Computed values

formula  symmetry  system  method  remark  result
Cs2CeBr6  No. 164  -  DFT (r2SCAN)  -  calculated band gap 1.37 eV
VMoSn3Te10  No. 8  -  BLYP  doubtful: it includes the strain energy of another functional's geometry  formation energy 0.04 eV/atom
TiTaNi2Al3Si  No. 25  -  DFT (r2SCAN)  -  formation energy -0.36 eV/atom
(001) YFeAl4 surface  No. 51  film thickness 13.3 Å  DFT (r2SCAN)  -  mean distance to the nearest neighbour 2.518 Å; distance between the film's outermost nuclei 11.54 Å; shortest distance between two atoms 2.296 Å
Sc3Ag2Ga4  C2/m  (001) surface, 21.8 Å film  BEEF-vdW  -  work function 4.24 eV
Ta5Si3N  No. 193  -  r²SCAN+SOC  -  density of states within about 0.4 eV of the Fermi level 0.351 states/eV per atom
CdHg4S2Se3  No. 44  -  HISS  -  calculated band gap 0.66 eV
HfTi9Ge6  No. 149  C replacing Ge (C_Ge), 1 in every 12 substituted  DFT (r2SCAN)  -  lattice constant a 7.502 Å; lattice constant c 5.236 Å; mean distance from the doped site to its 11 nearest neighbours 2.681 Å; change in volume per atom -2.390 %